gas-phase reaction CoCp(C2H4)2 + NH3 → Co(NH2)(C2H4)2 + CpH; transition-state theory on ωB97M-V (remark: not checked against measurements; spin-contaminated; the products need a change of spin; the barrier from the reactants' complex may be much higher); base-10 logarithm of the per-molecule reaction rate in s⁻¹ at 200 °C and p(co-reactant) = 100 Pa -17.1; base-10 logarithm of the per-molecule reaction rate in s⁻¹ at 300 °C and p(co-reactant) = 100 Pa -13.4; base-10 logarithm of the per-molecule reaction rate in s⁻¹ at 400 °C and p(co-reactant) = 100 Pa -10.9
gas-phase reaction Ru(hfac)3 + H2O → Ru(OH)(hfac)2 + Hhfac, hfac: hexafluoroacetylacetonato; transition-state theory on ωB97M(2)//PBE0-D3(BJ) (remark: not checked against measurements; the saddle lies below the separated products; a lower saddle may have been missed; the barrier from the reactants' complex may be much higher); base-10 logarithm of the per-molecule reaction rate in s⁻¹ at 200 °C and p(co-reactant) = 100 Pa -9.7; base-10 logarithm of the per-molecule reaction rate in s⁻¹ at 300 °C and p(co-reactant) = 100 Pa -7.6; base-10 logarithm of the per-molecule reaction rate in s⁻¹ at 400 °C and p(co-reactant) = 100 Pa -6.0
gas-phase reaction ZrCp2Cl2 + HF → ZrCp2FCl + HCl; transition-state theory on r2SCAN-D4//PBE0-D3(BJ) (remark: not checked against measurements; the barrier from the reactants' complex may be much higher); base-10 logarithm of the per-molecule reaction rate in s⁻¹ at 200 °C and p(co-reactant) = 100 Pa 2.0; base-10 logarithm of the per-molecule reaction rate in s⁻¹ at 300 °C and p(co-reactant) = 100 Pa 2.0; base-10 logarithm of the per-molecule reaction rate in s⁻¹ at 400 °C and p(co-reactant) = 100 Pa 2.0
the gas-phase reaction WBr5 + NH3 → WBr4(NH2) + HBr; transition-state theory on CCSD(T)//PBE0-D3(BJ) (remark: not checked against measurements; spin-orbit coupling is treated only roughly; the barrier from the reactants' complex may be much higher); base-10 logarithm of the per-molecule reaction rate in s⁻¹ at 200 °C and p(co-reactant) = 100 Pa -0.9; base-10 logarithm of the per-molecule reaction rate in s⁻¹ at 300 °C and p(co-reactant) = 100 Pa -0.3; base-10 logarithm of the per-molecule reaction rate in s⁻¹ at 400 °C and p(co-reactant) = 100 Pa 0.1
gas-phase reaction Mg(OtBu)2 + NH3 → Mg(NH2)(OtBu) + tBuOH; transition-state theory on ωB97M-V//PBE0-D3(BJ) (remark: not checked against measurements; the saddle lies below the separated products; the reactants first form a complex; the barrier from the reactants' complex may be much higher); base-10 logarithm of the per-molecule reaction rate in s⁻¹ at 200 °C and p(co-reactant) = 100 Pa 2.0; base-10 logarithm of the per-molecule reaction rate in s⁻¹ at 300 °C and p(co-reactant) = 100 Pa 3.1; base-10 logarithm of the per-molecule reaction rate in s⁻¹ at 400 °C and p(co-reactant) = 100 Pa 4.0
gas-phase reaction SnBr4 + H2S → SnBr3(SH) + HBr; transition-state theory on r2SCAN-D4//PBE0-D3(BJ) (remark: not checked against measurements; the barrier from the reactants' complex may be much higher); base-10 logarithm of the per-molecule reaction rate in s⁻¹ at 200 °C and p(co-reactant) = 100 Pa -4.0; base-10 logarithm of the per-molecule reaction rate in s⁻¹ at 300 °C and p(co-reactant) = 100 Pa -2.7; base-10 logarithm of the per-molecule reaction rate in s⁻¹ at 400 °C and p(co-reactant) = 100 Pa -1.8
gas-phase reaction Cu(Me-amd)2 + H2O → Cu(OH)(Me-amd) + HMe-amd, Me-amd: N,N'-dimethylacetamidinato; transition-state theory on r2SCAN-D4//PBE0-D3(BJ) (remark: not checked against measurements; the saddle lies below the separated products; the reactants first form a complex; the barrier from the reactants' complex may be much higher); base-10 logarithm of the per-molecule reaction rate in s⁻¹ at 200 °C and p(co-reactant) = 100 Pa 3.0; base-10 logarithm of the per-molecule reaction rate in s⁻¹ at 300 °C and p(co-reactant) = 100 Pa 2.9; base-10 logarithm of the per-molecule reaction rate in s⁻¹ at 400 °C and p(co-reactant) = 100 Pa 2.8
gas-phase reaction Hf(OEt)4 + H2S → Hf(OEt)3(SH) + EtOH; transition-state theory on ωB97M-V//PBE0-D3(BJ) (remark: not checked against measurements; the saddle lies below the separated products; the barrier from the reactants' complex may be much higher); base-10 logarithm of the per-molecule reaction rate in s⁻¹ at 200 °C and p(co-reactant) = 100 Pa -0.5; base-10 logarithm of the per-molecule reaction rate in s⁻¹ at 300 °C and p(co-reactant) = 100 Pa -0.2; base-10 logarithm of the per-molecule reaction rate in s⁻¹ at 400 °C and p(co-reactant) = 100 Pa 0.0
the gas-phase reaction Ru(EtCp)Me(CO)2 + H2 → RuHMe(CO)2 + EtCpH; transition-state theory on CCSD(T)//PBE0-D3(BJ) (remark: not checked against measurements; the saddle lies below the separated products; oxidative addition wasn't searched); base-10 logarithm of the per-molecule reaction rate in s⁻¹ at 200 °C and p(co-reactant) = 100 Pa -22.6; base-10 logarithm of the per-molecule reaction rate in s⁻¹ at 300 °C and p(co-reactant) = 100 Pa -17.9; base-10 logarithm of the per-molecule reaction rate in s⁻¹ at 400 °C and p(co-reactant) = 100 Pa -14.6
gas-phase reaction HfI4 + HF → HfFI3 + HI; transition-state theory on ωB97M(2)//PBE0-D3(BJ) (remark: not checked against measurements; the barrier from the reactants' complex may be much higher); base-10 logarithm of the per-molecule reaction rate in s⁻¹ at 200 °C and p(co-reactant) = 100 Pa 1.6; base-10 logarithm of the per-molecule reaction rate in s⁻¹ at 300 °C and p(co-reactant) = 100 Pa 2.0; base-10 logarithm of the per-molecule reaction rate in s⁻¹ at 400 °C and p(co-reactant) = 100 Pa 2.2
gas-phase reaction SbMe3 + NH3 → SbMe2(NH2) + CH4; transition-state theory on r2SCAN-D4//PBE0-D3(BJ) (remark: not checked against measurements; the barrier from the reactants' complex may be much higher); base-10 logarithm of the per-molecule reaction rate in s⁻¹ at 200 °C and p(co-reactant) = 100 Pa -16.5; base-10 logarithm of the per-molecule reaction rate in s⁻¹ at 300 °C and p(co-reactant) = 100 Pa -13.1; base-10 logarithm of the per-molecule reaction rate in s⁻¹ at 400 °C and p(co-reactant) = 100 Pa -10.6
gas-phase reaction Ga(NEtMe)3 + HF → GaF(NEtMe)2 + HNEtMe; transition-state theory on PBE0-D3(BJ) (remark: not checked against measurements; the reactants first form a complex; the barrier from the reactants' complex may be much higher; at the collision or kT/h limit); base-10 logarithm of the per-molecule reaction rate in s⁻¹ at 200 °C and p(co-reactant) = 100 Pa 6.9
gas-phase reaction ZrI4 + HF → ZrFI3 + HI; transition-state theory on ωB97M(2)//PBE0-D3(BJ) (remark: not checked against measurements; the barrier from the reactants' complex may be much higher); base-10 logarithm of the per-molecule reaction rate in s⁻¹ at 200 °C and p(co-reactant) = 100 Pa 1.7; base-10 logarithm of the per-molecule reaction rate in s⁻¹ at 300 °C and p(co-reactant) = 100 Pa 2.1; base-10 logarithm of the per-molecule reaction rate in s⁻¹ at 400 °C and p(co-reactant) = 100 Pa 2.3
gas-phase reaction Pt(acac)2 + H2 → PtH(acac) + Hacac, acac: acetylacetonato; transition-state theory on PBE0-D3(BJ) (remark: not checked against measurements; the saddle lies below the separated products; oxidative addition wasn't searched); base-10 logarithm of the per-molecule reaction rate in s⁻¹ at 200 °C and p(co-reactant) = 100 Pa -9.1; base-10 logarithm of the per-molecule reaction rate in s⁻¹ at 300 °C and p(co-reactant) = 100 Pa -6.5; base-10 logarithm of the per-molecule reaction rate in s⁻¹ at 400 °C and p(co-reactant) = 100 Pa -4.6
gas-phase reaction B(NEtMe)3 + H2O → B(NEtMe)2(OH) + HNEtMe; transition-state theory on CCSD(T)//PBE0-D3(BJ) (remark: not checked against measurements; the barrier from the reactants' complex may be much higher); base-10 logarithm of the per-molecule reaction rate in s⁻¹ at 200 °C and p(co-reactant) = 100 Pa -9.2; base-10 logarithm of the per-molecule reaction rate in s⁻¹ at 300 °C and p(co-reactant) = 100 Pa -7.1; base-10 logarithm of the per-molecule reaction rate in s⁻¹ at 400 °C and p(co-reactant) = 100 Pa -5.7
gas-phase reaction VCl4 + H2O → VCl3(OH) + HCl; transition-state theory on PBE0-D3(BJ) (remark: not checked against measurements; the barrier from the reactants' complex may be much higher); base-10 logarithm of the per-molecule reaction rate in s⁻¹ at 200 °C and p(co-reactant) = 100 Pa -0.9; base-10 logarithm of the per-molecule reaction rate in s⁻¹ at 300 °C and p(co-reactant) = 100 Pa -0.2; base-10 logarithm of the per-molecule reaction rate in s⁻¹ at 400 °C and p(co-reactant) = 100 Pa 0.3
gas-phase reaction AlMeCl2 + H2O → AlMeCl(OH) + HCl; transition-state theory on r2SCAN-D4//ωB97M-V (remark: not checked against measurements; the saddle lies below the separated products; the reactants first form a complex; the barrier from the reactants' complex may be much higher); base-10 logarithm of the per-molecule reaction rate in s⁻¹ at 200 °C and p(co-reactant) = 100 Pa 4.5; base-10 logarithm of the per-molecule reaction rate in s⁻¹ at 300 °C and p(co-reactant) = 100 Pa 4.2; base-10 logarithm of the per-molecule reaction rate in s⁻¹ at 400 °C and p(co-reactant) = 100 Pa 3.9
gas-phase reaction Zr(NEtMe)4 + NH3 → Zr(NH2)(NEtMe)3 + HNEtMe; transition-state theory on r2SCAN-D4//PBE0-D3(BJ) (remark: not checked against measurements; the barrier from the reactants' complex may be much higher); base-10 logarithm of the per-molecule reaction rate in s⁻¹ at 200 °C and p(co-reactant) = 100 Pa 0.3; base-10 logarithm of the per-molecule reaction rate in s⁻¹ at 300 °C and p(co-reactant) = 100 Pa 0.5; base-10 logarithm of the per-molecule reaction rate in s⁻¹ at 400 °C and p(co-reactant) = 100 Pa 0.8
gas-phase reaction La(NMe2)3 + NH3 → La(NH2)(NMe2)2 + HNMe2; transition-state theory on ωB97M-V//PBE0-D3(BJ) (remark: not checked against measurements; the saddle lies below the separated products; the reactants first form a complex; the barrier from the reactants' complex may be much higher); base-10 logarithm of the per-molecule reaction rate in s⁻¹ at 200 °C and p(co-reactant) = 100 Pa 6.3; base-10 logarithm of the per-molecule reaction rate in s⁻¹ at 300 °C and p(co-reactant) = 100 Pa 5.7; base-10 logarithm of the per-molecule reaction rate in s⁻¹ at 400 °C and p(co-reactant) = 100 Pa 5.3
gas-phase reaction SiH2Cl2 + NH3 → SiH2Cl(NH2) + HCl; transition-state theory on CCSD(T)//PBE0-D3(BJ) (remark: not checked against measurements; the barrier from the reactants' complex may be much higher); base-10 logarithm of the per-molecule reaction rate in s⁻¹ at 200 °C and p(co-reactant) = 100 Pa -2.7; base-10 logarithm of the per-molecule reaction rate in s⁻¹ at 300 °C and p(co-reactant) = 100 Pa -1.8; base-10 logarithm of the per-molecule reaction rate in s⁻¹ at 400 °C and p(co-reactant) = 100 Pa -1.1
gas-phase reaction PCl3 + HF → PFCl2 + HCl; transition-state theory on ωB97M(2)//PBE0-D3(BJ) (remark: not checked against measurements; the barrier from the reactants' complex may be much higher); base-10 logarithm of the per-molecule reaction rate in s⁻¹ at 200 °C and p(co-reactant) = 100 Pa -13.0; base-10 logarithm of the per-molecule reaction rate in s⁻¹ at 300 °C and p(co-reactant) = 100 Pa -10.1; base-10 logarithm of the per-molecule reaction rate in s⁻¹ at 400 °C and p(co-reactant) = 100 Pa -8.1
gas-phase reaction BH3 + H2S → BH2(SH) + H2; transition-state theory on ωB97M-V//PBE0-D3(BJ) (remark: not checked against measurements; the barrier from the reactants' complex may be much higher); base-10 logarithm of the per-molecule reaction rate in s⁻¹ at 200 °C and p(co-reactant) = 100 Pa 1.4; base-10 logarithm of the per-molecule reaction rate in s⁻¹ at 300 °C and p(co-reactant) = 100 Pa 1.7; base-10 logarithm of the per-molecule reaction rate in s⁻¹ at 400 °C and p(co-reactant) = 100 Pa 2.0
gas-phase reaction CoI2 + H2 → CoHI + HI; transition-state theory on ωB97M(2)//PBE0-D3(BJ) (remark: not checked against measurements; the saddle lies below the separated products; spin-orbit coupling is treated only roughly; oxidative addition wasn't searched); base-10 logarithm of the per-molecule reaction rate in s⁻¹ at 200 °C and p(co-reactant) = 100 Pa -10.6; base-10 logarithm of the per-molecule reaction rate in s⁻¹ at 300 °C and p(co-reactant) = 100 Pa -7.3; base-10 logarithm of the per-molecule reaction rate in s⁻¹ at 400 °C and p(co-reactant) = 100 Pa -5.3
gas-phase reaction TiMe4 + HF → TiMe3F + CH4; transition-state theory on ωB97M-V//PBE0-D3(BJ) (remark: not checked against measurements; the reactants first form a complex; the barrier from the reactants' complex may be much higher); base-10 logarithm of the per-molecule reaction rate in s⁻¹ at 200 °C and p(co-reactant) = 100 Pa 3.8; base-10 logarithm of the per-molecule reaction rate in s⁻¹ at 300 °C and p(co-reactant) = 100 Pa 3.7; base-10 logarithm of the per-molecule reaction rate in s⁻¹ at 400 °C and p(co-reactant) = 100 Pa 3.6
the gas-phase reaction Sc(MeCp)3 + NH3 → Sc(MeCp)2(NH2) + MeCpH; transition-state theory on PBE0-D3(BJ) (remark: not checked against measurements; the saddle lies below the separated products; the barrier from the reactants' complex may be much higher); base-10 logarithm of the per-molecule reaction rate in s⁻¹ at 200 °C and p(co-reactant) = 100 Pa 0.8; base-10 logarithm of the per-molecule reaction rate in s⁻¹ at 300 °C and p(co-reactant) = 100 Pa 1.1; base-10 logarithm of the per-molecule reaction rate in s⁻¹ at 400 °C and p(co-reactant) = 100 Pa 1.4
gas-phase reaction SiH4 + H2O → SiH3(OH) + H2; transition-state theory on ωB97M(2)//PBE0-D3(BJ) (remark: not checked against measurements; the barrier from the reactants' complex may be much higher); base-10 logarithm of the per-molecule reaction rate in s⁻¹ at 200 °C and p(co-reactant) = 100 Pa -14.0; base-10 logarithm of the per-molecule reaction rate in s⁻¹ at 300 °C and p(co-reactant) = 100 Pa -10.9; base-10 logarithm of the per-molecule reaction rate in s⁻¹ at 400 °C and p(co-reactant) = 100 Pa -8.6
the gas-phase reaction ZnBr2 + HF → ZnFBr + HBr; transition-state theory on ωB97M(2)//PBE0-D3(BJ) (remark: not checked against measurements; the saddle lies below the separated products; the barrier from the reactants' complex may be much higher); base-10 logarithm of the per-molecule reaction rate in s⁻¹ at 200 °C and p(co-reactant) = 100 Pa -1.6; base-10 logarithm of the per-molecule reaction rate in s⁻¹ at 300 °C and p(co-reactant) = 100 Pa -0.6; base-10 logarithm of the per-molecule reaction rate in s⁻¹ at 400 °C and p(co-reactant) = 100 Pa 0.1
gas-phase reaction SnMe(NMe2)3 + HF → SnF(NMe2)3 + CH4; transition-state theory on CCSD(T)//PBE0-D3(BJ) (remark: not checked against measurements; the barrier from the reactants' complex may be much higher); base-10 logarithm of the per-molecule reaction rate in s⁻¹ at 200 °C and p(co-reactant) = 100 Pa -8.7; base-10 logarithm of the per-molecule reaction rate in s⁻¹ at 300 °C and p(co-reactant) = 100 Pa -6.8; base-10 logarithm of the per-molecule reaction rate in s⁻¹ at 400 °C and p(co-reactant) = 100 Pa -5.4
the gas-phase reaction La(NEtMe)3 + NH3 → La(NH2)(NEtMe)2 + HNEtMe; transition-state theory on ωB97M(2)//PBE0-D3(BJ) (remark: not checked against measurements; the saddle lies below the separated products; the reactants first form a complex; the barrier from the reactants' complex may be much higher); base-10 logarithm of the per-molecule reaction rate in s⁻¹ at 200 °C and p(co-reactant) = 100 Pa 6.3; base-10 logarithm of the per-molecule reaction rate in s⁻¹ at 300 °C and p(co-reactant) = 100 Pa 5.7; base-10 logarithm of the per-molecule reaction rate in s⁻¹ at 400 °C and p(co-reactant) = 100 Pa 5.2
the gas-phase reaction PH2(tBu) + NH3 → PH2(NH2) + isobutane; transition-state theory on ωB97M-V//PBE0-D3(BJ) (remark: not checked against measurements; the barrier from the reactants' complex may be much higher); base-10 logarithm of the per-molecule reaction rate in s⁻¹ at 200 °C and p(co-reactant) = 100 Pa -29.2; base-10 logarithm of the per-molecule reaction rate in s⁻¹ at 300 °C and p(co-reactant) = 100 Pa -23.7; base-10 logarithm of the per-molecule reaction rate in s⁻¹ at 400 °C and p(co-reactant) = 100 Pa -19.8
gas-phase reaction NbCl5 + NH3 → NbCl4(NH2) + HCl; transition-state theory on r2SCAN-D4//PBE0-D3(BJ) (remark: not checked against measurements; the barrier from the reactants' complex may be much higher); base-10 logarithm of the per-molecule reaction rate in s⁻¹ at 200 °C and p(co-reactant) = 100 Pa -0.4; base-10 logarithm of the per-molecule reaction rate in s⁻¹ at 300 °C and p(co-reactant) = 100 Pa 0.2; base-10 logarithm of the per-molecule reaction rate in s⁻¹ at 400 °C and p(co-reactant) = 100 Pa 0.6
gas-phase reaction SeF2 + H2O → SeF(OH) + HF; transition-state theory on CCSD(T)//PBE0-D3(BJ) (remark: not checked against measurements; the barrier from the reactants' complex may be much higher); base-10 logarithm of the per-molecule reaction rate in s⁻¹ at 200 °C and p(co-reactant) = 100 Pa -10.1; base-10 logarithm of the per-molecule reaction rate in s⁻¹ at 300 °C and p(co-reactant) = 100 Pa -7.8; base-10 logarithm of the per-molecule reaction rate in s⁻¹ at 400 °C and p(co-reactant) = 100 Pa -6.3